Formula & Space group & Theory & Magnetic moment [μB per atom] \\
\hline
NaLiZn3O4 & Cm & r2SCAN & 0.00 \\